Calculated properties

According to r²SCAN, NaBa3PdO6 [R-3c] (remark: without LO-TO splitting) has a maximum zone-center phonon frequency (no LO-TO splitting) of 541 1/cm.